Simulation summary

* a-InGaZnO4 (6.9 OH/nm²), band of the bend of OH bonded to Ga and In (the 5th highest in wavenumber of 5 such; one mode per cell) at the reacting site after the step O-SiH2(NEt2)* + H2O → O-SiH2(OH)* + HNEt2 (earlier: SiH2(NEt2)2 binds at O-H and loses NEt2 as HNEt2), 1.2 nm² per periodic cell: GGA-PBEsol (remark: such values missed their lab check in r2SCAN+rVV10; one small patch, and a learned potential made the glass; the product may have lower forms) harmonic frequency 439 cm-1